Simulation summary

hydroxylated α-Al2O3(0001) with 15.3 bridging OH/nm², after adsorption of 1.5 HF/nm², periodic surface cell, 1.37 nm² in area
functional: RPBE//r2SCAN+rVV10
remark: a rebuilt layer, which a real surface needn't reach
shift of the vacuum level from the unmodified surface (against the potential deep in the slab): 0.34 eV

OH/H-terminated Si(100)-(2×1), one OH and one H per dimer with the OH all on one side of the row, with 3.4 OH per nm² replaced by Cl, periodic surface cell, 1.18 nm² in area
functional: HSE06//r2SCAN+rVV10
remark: r2SCAN+rVV10 missed its lab check on level shifts
shift of the vacuum level from the unmodified surface (against the potential deep in the slab): 0.97 eV

amorphous HfO2 surface with an initial OH density of 6.7 nm⁻², after uptake of 1.7 HCl nm⁻², periodic surface cell, 1.20 nm² in area
functional: r2SCAN+rVV10
remark: one patch of a glass that a learned potential made
shift of the vacuum level from the unmodified surface (against the potential deep in the slab): 0.51 eV

α-cristobalite SiO2(101) with 4.9 single silanols per nm², after replacing 3.7 OH per nm² by F, periodic surface cell, 1.63 nm² in area
functional: RPBE//r2SCAN+rVV10
shift of the vacuum level from the unmodified surface (against the potential deep in the slab): 0.65 eV

(101)-oriented anatase-phase TiO2 with HBr adsorbed on its previously bare surface at an areal density of 5.2 nm⁻², periodic surface cell, 1.16 nm² in area
functional: HSE06//r2SCAN+rVV10
shift of the vacuum level from the unmodified surface (against the potential deep in the slab): 0.93 eV

β-Si3N4(0001) terminated with 6.0 NH2 and 6.0 NH per nm², at an adsorbed HF coverage of 2.7 per nm², periodic surface cell, 1.50 nm² in area
functional: HSE06//r2SCAN+rVV10
shift of the vacuum level from the unmodified surface (against the potential deep in the slab): 0.54 eV

AlN(10-10), initially unterminated, after 3.2 N/nm² were exchanged for 3 Cl each, periodic surface cell, 0.93 nm² in area
functional: r2SCAN+rVV10
shift of the vacuum level from the unmodified surface (against the potential deep in the slab): 1.82 eV

fluorinated (0001) face of wurtzite-structure ZnO bearing 5.6 fluorine bridges per square nanometer, plus 2 fluorine atoms in place of each of 5.5 oxygen atoms per square nanometer, periodic surface cell, 1.08 nm² in area
functional: RPBE//r2SCAN+rVV10
remark: the polar slab has an unscreened field
shift of the vacuum level from the unmodified surface (against the potential deep in the slab): 0.91 eV

Si0.5Ge0.5(100)-(2×1), with one Cl on each dimer atom, after adsorbing 3.3 O per nm², 1.23 nm² cell
functional: HSE06//r2SCAN+rVV10
remark: a rebuilt layer, which a real surface needn't reach; one random arrangement of the alloy; r2SCAN+rVV10 missed its lab check on level shifts
shift of the vacuum level from the unmodified surface (against the potential deep in the slab): 0.01 eV

initially bare bixbyite In2O3(111), after replacing 3.4 O per nm² by S, periodic surface cell, 1.78 nm² in area
functional: r2SCAN+rVV10
shift of the vacuum level from the unmodified surface (against the potential deep in the slab): 0.63 eV

H-adsorbed β-Ga2O3(010) (rearranged, initially bare, 10.2 atoms/nm²), periodic surface cell, 1.37 nm² in area
functional: r2SCAN+rVV10
remark: a rebuilt layer, which a real surface needn't reach
shift of the vacuum level from the unmodified surface (against the potential deep in the slab): -1.56 eV

hydroxylated monoclinic ZrO2(-111), with 4.5 bridging OH per nm², after adsorbing 6.0 HCl per nm², 1.33 nm² cell
functional: HSE06//r2SCAN+rVV10
remark: a rebuilt layer, which a real surface needn't reach
shift of the vacuum level from the unmodified surface (against the potential deep in the slab): 1.73 eV

initially bare amorphous InGaZnO4, after adsorbing 7.7 HBr per nm², 1.16 nm² cell
functional: r2SCAN+rVV10
remark: a rebuilt layer, which a real surface needn't reach; one patch of a glass that a learned potential made
shift of the vacuum level from the unmodified surface (against the potential deep in the slab): 0.90 eV

initially clean rutile SnO2(110) with 0.8 adsorbed HCl molecules per nm², periodic surface cell, 1.29 nm² in area
functional: r2SCAN+rVV10
remark: sensitive to the slab's thickness
shift of the vacuum level from the unmodified surface (against the potential deep in the slab): -0.01 eV

Ge(100)-p(2×2) + 0.8 HF/nm², adsorbed on the bare buckled-dimer surface, periodic surface cell, 1.28 nm² in area
functional: rev-vdW-DF2//r2SCAN+rVV10
remark: r2SCAN+rVV10 missed its lab check on level shifts
shift of the vacuum level from the unmodified surface (against the potential deep in the slab): 0.30 eV

hydroxylated bixbyite Y2O3(111), with 3.1 bridging OH per nm², after adsorbing 2.1 HF per nm², 1.94 nm² cell
functional: r2SCAN+rVV10
shift of the vacuum level from the unmodified surface (against the potential deep in the slab): -0.59 eV